formula & symmetry & case & functional & remark & result \\
\hline
Ca$_3$SiO & Imma, #74 & Ca-site Zr ($\mathrm{Zr_{Ca}}$) (10-fold site), 1 in 18 & HSE06 & doubtful: the moment doesn't fit the electron count, so bands are partly filled on this k-mesh & M$_{tot}$ per cell 1.25 μ_B; maximum local spin moment 0.492 μ_B \\
iron orthovanadate (FeVO$_4$) & Imma, #74 & O-site Cl ($\mathrm{Cl_{O}}$) (next to 1 V), 1 in 16 & r2SCAN+rVV10 & - & M$_{tot}$ per cell 1 μ_B; maximum local spin moment 3.983 μ_B \\
CoHfF$_6$ & Fm$\bar{3}$m, #225 & Co-site Cu ($\mathrm{Cu_{Co}}$), 1 in 4 & r2SCAN & doubtful & M$_{tot}$ per cell 10 μ_B \\
Te$_4$O$_9$ & R$\bar{3}$, #148 & Te-site Sb ($\mathrm{Sb_{Te}}$) (6-fold site), 1 in 8 & r2SCAN & doubtful & M$_{tot}$ per cell 0.995 μ_B \\
W$_3$Se$_2$Te$_4$ & P3m1, #156 & Se-site N ($\mathrm{N_{Se}}$) (site 2 of 2), 1 in 8 & rVV10 & doubtful: the moment doesn't fit the electron count, so bands are partly filled on this k-mesh & M$_{tot}$ per cell 0.670 μ_B; maximum local spin moment 0.088 μ_B \\
Zn3Mo2O9 & P21/m & Bi substituting for Zn (site 2 of 3), 1 in 6 & r2SCAN & - & M$_{tot}$ per cell 1 μ_B \\
Cs2ZnP2Se6 & P-1 & Al substituting for Zn, 1 in 4 & r2SCAN & - & M$_{tot}$ per cell 1 μ_B; maximum local spin moment 0.221 μ_B \\
In$_4$Ga$_4$Se$_7$Te & P1, #1 & neutral Ga vacancy ($\mathrm{V_{Ga}}$) (site 2 of 4), 32-atom cell & MS-PBEl & - & M$_{tot}$ per cell 1.001 μ_B; maximum local spin moment 0.117 μ_B \\
M-carbon (C) & - & neutral monovacancy ($\mathrm{V_{C}}$) (site 4 of 4), 32-atom cell & PBEsol & - & M$_{tot}$ per cell 2 μ_B; maximum local spin moment 0.267 μ_B \\
NaAuI$_4$O$_{12}$ & P1, #1 & I-site Ge ($\mathrm{Ge_{I}}$) (site 2 of 4), 1 in 8 & r2SCAN+D3(BJ)-ATM & - & M$_{tot}$ per cell 1 μ_B; maximum local spin moment 0.267 μ_B \\
LaBiAl$_2$O$_6$ & Imm2, #44 & O-site P ($\mathrm{P_{O}}$) (site 2 of 3), 4.17% P & PBEsol & - & M$_{tot}$ per cell 1 μ_B; maximum local spin moment 0.229 μ_B \\
manganese aluminum (MnAl) & Pm$\bar{3}$m, #221 & Mn-site Bi ($\mathrm{Bi_{Mn}}$), 1 in 16 & HSE06 & doubtful & M$_{tot}$ per cell 53.95 μ_B \\
ScCrS3 & R-3 & Hf substituting for Sc, 1 in 6 & PBEsol & doubtful: the moment doesn't fit the electron count, so bands are partly filled on this k-mesh & M$_{tot}$ per cell 17.91 μ_B; maximum local spin moment 2.688 μ_B \\
Ba$_2$BiTaO$_6$ & R$\bar{3}$, #148 & Ba-site Rb ($\mathrm{Rb_{Ba}}$), 1 in 6 & vdW-DF2 & doubtful: the moment doesn't fit the electron count, so bands are partly filled on this k-mesh & M$_{tot}$ per cell 0.750 μ_B; maximum local spin moment 0.116 μ_B \\
CdAt$_3$ & C2, #5 & neutral At vacancy ($\mathrm{V_{At}}$) (site 1 of 4), 32-atom cell & r2SCAN+D3(BJ) & - & M$_{tot}$ per cell 1 μ_B; maximum local spin moment 0.146 μ_B \\
triclinic bismuth orthoniobate & - & Bi-site Zn ($\mathrm{Zn_{Bi}}$) (6-fold site), 1 in 4 & B3PW91 & doubtful & M$_{tot}$ per cell 0.499 μ_B; maximum local spin moment 0.120 μ_B \\